Calculated properties

Crystal	Symmetry	Case	Method	Remark	Result
orthorhombic K2GeV3O10	#33	-	r2SCAN+U	the magnetic order is undecided	magnetic moment per atom 0.00 μB/atom
orthorhombic ZnSiAsP	#24	-	HSE	-	calculated band-gap energy 1.79 eV
CoSiP	Pmn21	no spin	r²SCAN	-	formation energy from the elements -0.31 eV per atom
triclinic LaYCl6	#2	-	r²SCAN	-	average volume per atom 25.7 Å³/atom